First-principles data

crystal & case & theory & remark & Hf 4f7/2 binding energy (referenced to the vacuum level of the adsorbate-free surface, calibrated to one measured line) [eV] \\
\hline
clean m-HfO2(-111) & surface Hf atom (bonded to 6 O, and to F of the adsorbate; 1.3 Å below the adsorbate-free surface's top heavy atom; one of 4 alike) beside the adsorbed product of the step WF6 → WF5* + F*, coverage 0.76 per nm² & r2SCAN ΔSCF on r2SCAN+rVV10 geometries & its lab check passed, but had no case like this; its calibration, in a metal, may not carry over; the product may have lower forms; less sure for a transition metal in a compound & 21.75 \\